DFT results

We ran r2SCAN+rVV10 on the reaction SiHCl3(g) → SiHCl2* + Cl* (dissociative adsorption; SiHCl2 goes to the Ge atom and Cl to the Si atom) at the two atoms of one dimer (bare Si and bare Ge) on Si(001)-(2×1):H surface, apart from the reacting sites (2.36 nm² cell) and found that its zero-point correction to E_a from the adsorbed state is -0.01 eV, its ZPE correction to the apparent activation barrier, measured from the separated reactants is 0.00 eV, its zero-point energy correction to the adsorption energy before reaction is 0.01 eV and its change in zero-point energy from the separated reactants to the product is 0.02 eV.
When 12.5 cat% Al-doped polar orthorhombic HfO2 (Pca21) with charge-compensating vacancies on 3.12% of the oxygen sites and dopants sequentially filling neighboring cation layers perpendicular to the c axis (stress-free, Hf28Al4O62 cell, single domain, axis 1 the long one and 3 along the polarization as counted from fluorite) is calculated with r2SCAN+rVV10 (remark: not checked against measurements; uncertain, as one strain is very soft), the piezoelectric coefficient d33 is -1.7 pm/V, the piezoelectric coefficient d31 is -5.8 pm/V, the piezoelectric coefficient d32 is -0.9 pm/V, the piezoelectric coefficient d15 is -7.4 pm/V and the piezoelectric coefficient d24 is 14.4 pm/V.
We ran r2SCAN + Boltzmann transport with a constant mean free path on Ti3AlC [Pm-3m] (r2SCAN structure) (remark: not checked against measurements; the lattice has imaginary phonons at 295 K in one or more functionals) and found that its three-axis average of the transverse orbital MR at a field-mean free path product of 100 T nm is 0.22 %, its three-axis average of the transverse orbital MR at a field-mean free path product of 1000 T nm is 15 %, its ordinary (orbital) longitudinal magnetoresistance averaged over three axes at a field–mean-free-path product of 100 T nm is 0.026 % and its ordinary (orbital) longitudinal magnetoresistance averaged over three axes at a field–mean-free-path product of 1000 T nm is 1.0 %.
When one added water molecule (whole or as two hydroxyls) in amorphous In-Ga-Zn oxide (In:Ga:Zn = 2:1:1) (at a site beside a void where it rests at charge 0 as two hydroxyls, with O bonded to Zn at 1.97 Å, Zn at 2.04 Å, Ga at 2.08 Å, and O bonded to Zn at 2.01 Å, In at 2.23 Å, In at 2.35 Å, Fermi level at the conduction band minimum, against water vapour) is calculated with DFT-HSE06 (remark: a learned potential made the glass; not checked against measurements, and a related check on crystals missed; without dispersion; one site in one model; includes a lasting rearrangement of the glass), the charged-state formation energy (q = 0) is -0.72 eV.
When the surface reaction SiI2OH_ads → SiI2_ads + OH_ads on tetragonal MoSi2(112), Si termination is calculated with harmonic transition-state theory on rev-vdW-DF2 (remark: this method missed its lab check on barriers; the saddle is mainly another motion than the bond's breaking), the log10(k_1/s⁻¹), forward step, T = 200 °C is 10.7, the log10(k_1/s⁻¹), forward step, T = 300 °C is 11.0 and the log10(k_1/s⁻¹), forward step, T = 400 °C is 11.2.
We ran ωB97X-D3(BJ) on the activated complex of the gas-phase reaction in which SiH4 silylates IrCl3 to yield Ir(SiH3)Cl2 and HCl (triplet path, step 2 of 2) and found that its absolute value of the imaginary frequency is 683 cm⁻¹, its length of the additional Ir-H bond between the two reactants is 1.63 Å, its MBO of the extra Ir–H bond between the two reactants is 0.52, its Σq_Hirshfeld (atoms of reactant 1) is -0.15 e and its total spin population on the atoms of the first reactant is 1.97.
We ran DFT-HSE06 on a Mn substitutional (MnSi) in c-Si (charge -2, spin 5/2, about Td symmetry, nucleus: Si with 3 Si at 2.33 Å and 1 Mn at 2.43 Å, 2.43 Å from the atom with the most spin, mean of 4 alike) (remark: the isotropic part lacks core polarization) and found that its ²⁹Si principal hyperfine coupling constant (smallest in magnitude) is 17.3 MHz, its ²⁹Si principal hyperfine coupling constant (intermediate in magnitude) is 17.8 MHz and its ²⁹Si principal hyperfine coupling constant of largest magnitude is 17.8 MHz.
When an H atom (no metal; nearest O at 2.08 and 2.45 Å; H at 0.760 Å) at an O vacancy holding two H (charge +1; as H2; the missing O was bonded to 1 In and 2 Ga; nearest metals Ga at 1.8 Å, In at 2.1 Å, Ga at 3.0 Å, Ga at 3.0 Å and Ga at 3.2 Å) in amorphous indium-gallium oxide (1:1 In:Ga) is calculated with LAK on r2SCAN geometries (remark: a learned potential made the glass; it may ionize in a larger cell; this form is never the stable one in HSE06), the s-orbital spin population in the atom's PAW sphere is 0.019 electrons.
When gaseous HfF3(NMe2)⁺ (doublet, cation of: (dimethylamido)trifluorohafnium) is calculated with ωB97X-D3(BJ) (remark: a structure keeps a stray imaginary mode), the Hirshfeld charge on Hf is 1.13 e, the partial charge per F atom (Hirshfeld) is -0.23 e, the net Hirshfeld charge on the dimethylamide ligand is 0.55 e, the Hirshfeld spin population on the Hf atom is 0.04, the Hirshfeld spin density on each fluorine atom is 0.01 and the Hirshfeld spin population on the dimethylamido ligand is 0.95.
We ran PW6B95-D3(BJ)//ωB97X-D3(BJ) on gas-phase ligand exchange between NbCl5 and Al(N(CH3)2)3 to form Nb(N(CH3)2)Cl4 and Al(N(CH3)2)2Cl (remark: not checked against measurements) and found that its heat of reaction ΔH at 298 K is -85.1 kJ/mol.
We ran r2SCAN + a Boltzmann size-effect model on orthorhombic RuSb [Pnma] ((101) top surface, current along [010], single crystal with fully diffuse surfaces) (remark: not checked against measurements; its bulk resistivity comes from a calculation that missed its lab check) and found that its resistivity at 295 K for a film thickness of 5 nm is 41.2 μΩ cm, its resistivity at 295 K for a film thickness of 10 nm is 38.3 μΩ cm and its resistivity at 295 K for a film thickness of 20 nm is 36.9 μΩ cm.
When polar orthorhombic (Pca21) Hf0.5Zr0.5O2 with Ce on 6.25% of the cation sites ((111) film at -3% biaxial strain, one quasi-random Hf15Zr15Ce2O64 cell, uniform polarization reversal with oxygen crossing the cation planes, through Pbcm) is calculated with r2SCAN+rVV10 (remark: this method missed its lab check; real films switch at far lower fields), the intrinsic coercive field from the maximum slope of the switching path, forward is 15.5 MV/cm and the intrinsic coercive field from the maximum slope of the switching path, backward is 13.8 MV/cm.
When the asymmetric 48.6° grain boundary (2 -5 0)/(-14 -1 8) (Σ87) in CsCl-type NiAl is calculated with DFT-r2SCAN, the radius of the largest empty sphere, measured to the nearest nucleus is 2.10 Å.
When polar orthorhombic (Pca21) Hf0.5Zr0.5O2 with Nd on 18.8% of the cation sites and compensating vacancies on 4.69% of the O sites (stress-free, one quasi-random Hf13Zr13Nd6O61 cell) is calculated with DFT-r2SCAN (remark: not checked against measurements; the polar phase is strongly distorted), the unit-cell parameter a is 5.274 Å, the cell length b is 5.162 Å and the unit-cell edge c is 5.190 Å.
We ran PBE0-D3(BJ)/SMD//B3LYP-D4 with 12 explicit outer waters on the dissociation of protonated C2H3N3 in water (C2H4N3⁺ ⇌ C2H3N3 + H⁺) (ligand, in any protonation state: 1,2,4-triazole) (remark: the method's mean absolute error on like measurements is 1.6 log units) and found that its dissociation constant (pKa, 25 °C) is 2.2.
When the gas-phase reaction MoMeF5 → MoF5 + Me is calculated with a collision-limit estimate on PBE0-D3(BJ) (remark: not checked against measurements), the upper-limit estimate of log10(k_∞ / s⁻¹) at T = 200 °C is 7.5, the upper-limit estimate of log10(k_∞ / s⁻¹) at T = 300 °C is 9.5 and the upper-limit estimate of log10(k_∞ / s⁻¹) at T = 400 °C is 10.9.
We ran ωB97M-V//r2SCAN+rVV10 with a CCSD(T) cluster correction on the reaction O-H* + SiH3(NiPr2) → O-SiH3* + HNiPr2 (first ligand exchange) on Ge(100)-(2×1), OH + H on every dimer, non-alternating (all OH on the same side of the dimer row) (1.28 nm² cell) (remark: r2SCAN+rVV10 missed its lab check on barriers; a higher saddle may lie on the way) and found that its forward reaction barrier from the adsorbed state is 0.59 eV and its apparent barrier referenced to separated reactants is -0.20 eV.
When the gas-phase reaction cyclo[C(CH2)CHCHCHCH] → cyclo[C(CH2)CHCCHCH] + H is calculated with a collision-limit estimate on CCSD(T)//PBE0-D3(BJ) with Lindemann falloff (remark: not checked against measurements), the log k upper limit (base 10, k in s⁻¹) at 300 °C and 100 Pa N2 is -26.9.
When the reaction HF(g) → HF(surface, split or whole) on fluorine-terminated rutile SnO2(110) slab (4.7 on-top and 4.7 bridge-site F per nm²) that has adsorbed 1.6 HF per nm² (1.29 nm² cell) is calculated with r2SCAN+rVV10 (remark: not checked against measurements; sensitive to the slab's thickness), the mean ΔE_rxn from zero up to this coverage is -0.49 eV and the incremental reaction energy, averaged from 0.8 per nm² up to this coverage is -0.49 eV.
We ran CCSD(T)//ωB97X-D3(BJ) on the gas-phase DEA reaction ReO2(NH2) + e⁻ → ReO(NH2)⁻ + O (remark: not checked against measurements; some of this molecule's thresholds have a large triples correction; a ground state's spin is unsure) and found that its reaction threshold energy from thermochemistry at 0 K is 5.78 eV.
When atomic F adsorbed on Si-terminated C49-TiSi2(021) (axes a < c < b) is calculated with detailed balance with unit sticking on optB88-vdW//rev-vdW-DF2 (remark: the same calculation in rev-vdW-DF2 missed its lab check on binding energies), the log10 k_des (s⁻¹) at 200 °C is -40.1, the log10 k_des (s⁻¹) at 300 °C is -30.5 and the log10 k_des (s⁻¹) at 400 °C is -23.8.
When the first transition state in the aqueous cleavage of the Si-O bond of Si(OSiH3)(CH3)2-OSiH3 (a cluster model of a low-k organosilicate) by HF2⁻ (3 further explicit waters, etchant at 1 mol/L, associative path; at this point: Si-F forms) is calculated with B3LYP-D4/C-PCM, the Si–O(leaving group) distance is 1.689 Å, the absolute value of the imaginary frequency is 112 cm⁻¹, the length of the forming Si–F bond is 2.264 Å and the angle between the incoming and leaving groups at the reaction center is 80 degrees.
We ran ωB97M-V without VV10//ωB97X-D3(BJ) on gaseous C2F3Br (name: bromotrifluoroethylene) and found that its total dipole moment is 0.65 D and its mean electronic polarisability at zero frequency is 7.33 Å^3.
When V on Co's site in CoSi [P213] is calculated with DFT-PBEsol (remark: it's magnetic in only some functionals), the V defect site moment along the supercell's total magnetic moment is 0.00 μ_B.